Computed values

- Al<sub>5</sub>Ga<sub>3</sub>Te<sub>4</sub>Se<sub>4</sub>, two-dimensional (2D) nanosheet: PBEsol (remark: doubtful: the cell and its end members may not have kept one structure) alloy formation energy referenced to the corresponding Ga<sub>2</sub>TeSe and Al<sub>2</sub>TeSe sheets -17.14 meV/atom